Computed values

- a-InGaZnO (In:Ga:Zn = 1:3:6), O atom (bonded to 2 Ga and 2 Zn at 1.90 to 2.21 Å), quenched structure 4, no defects: HSE06 on r2SCAN geometries (remark: such values missed their lab check; a learned potential made the glass) quadrupole coupling C_Q of ¹⁷O 4.36 MHz